{"compound": "Si solute at the Σ5(310)[001] STGB in fcc Al", "system": "solute swapped for an Al atom 1.8 Å from the plane of the boundary, one per 1.01 nm² of boundary area", "method": "DFT-r2SCAN", "remark": "this method missed its lab check", "energy of the segregated solute minus that of the solute on a substitutional site in bulk Al [eV]": -0.17}